With DFT-r2SCAN, we obtain for the point defect Br$_{i}$ in TaC [Fm$\bar{3}$m, #225] (Br takes a site of C and pushes that atom out, under 1 bar each of HBr and H2, if no compound forms) (remark: not checked against measurements; the small cell strains the interstitial, raising its energy) a log₁₀ c$_{eq}$ (dissolved Br atoms per host atom, T = 100 °C) of -153.6, a log₁₀ c$_{eq}$ (dissolved Br atoms per host atom, T = 400 °C) of -87.3 and a log₁₀ c$_{eq}$ (dissolved Br atoms per host atom, T = 800 °C) of -56.5.

With PBEsol on rescaled r2SCAN geometries, we obtain for the point defect Br$_{i}$ in Ni$_3$Si [Pm$\bar{3}$m, #221] (Br takes a site of Si and pushes that atom out, under 1 bar of Br2, if no compound forms) (remark: not checked against measurements; the small cell strains the interstitial, raising its energy) a log₁₀ c$_{eq}$ (dissolved Br atoms per host atom, T = 100 °C) of -103.5, a log₁₀ c$_{eq}$ (dissolved Br atoms per host atom, T = 400 °C) of -59.0 and a log₁₀ c$_{eq}$ (dissolved Br atoms per host atom, T = 800 °C) of -38.3.